DFT results

r2SCAN+rVV10 gives Ba₆Au₂Al in Fmmm, #69 a mean atomic volume of 42.0 Å3/atom.